Computed values

PBEsol run on BaIr (Pnma) finished: density of electronic states g(E) within roughly 0.4 eV on either side of the Fermi level = 0.599 states/eV per atom
HISS+SOC run on TaNb2C3(100) surface (P4/nmm), film thickness 4.7 Å finished: density of electronic states g(E) within roughly 0.2 eV on either side of the Fermi level = 0.368 states/eV per atom